First-principles data

1. cubic silver tantalate, (001) biaxial strain, ε = -3%: LDA CBM effective mass 0.34 m₀
2. TiSiC₂ [R3m]: BLYP CBM effective mass 0.73 m₀
3. Al₂AsSb [R3m], (0001) biaxial strain, ε = -1.6%: r2SCAN CBM effective mass 0.13 m₀
4. PZT 50/50 [Pmm2], (100) biaxial strain, ε = -1.5%: PBE (remark: doubtful) CBM effective mass 0.32 m₀
5. Ga₅Al₃N₈ [Cm]: LDA CBM effective mass 0.22 m₀
6. NaAsSeTe [R3m]: WC CBM effective mass 0.12 m₀
7. MgCdHgSe₃ [P3m1], +1.6% biaxial (112̄0) strain at constant perpendicular cell length: PBEsol+D3(BJ) CBM effective mass 0.05 m₀
8. Mg₃CdZn₄O₈ [Pm], uniaxially strained by -1% along [001]: PBE+D4 CBM effective mass 0.20 m₀